Calculated properties

compound, symmetry, theory, density of states N(E) averaged over approximately EF ± 0.4 eV [states/eV per atom]
orthorhombic TaNb15, Cmmm, PBEsol, 1.395